First-principles data

At the DFT-PBE level, Co5Pd3Pb2Ge2 (space group Pmm2) (at 4.5 GPa) shows a cell volume per atom of 14.3 A^3/atom.
According to DFT-r2SCAN, In2Al8P5Sb5 (space group #8) (+3% [010] uniaxial strain) has a cell volume per atom of 25.9 A^3/atom.
At the PET-OMat-S (machine-learned potential) level, GeSb2Se2Te2 (space group #166) ((0001) plane strained biaxially by +3%) shows a cell volume per atom of 28.1 A^3/atom.
According to DFT-PBEsol, In4N3P (space group #156) has a cell volume per atom of 17.6 A^3/atom.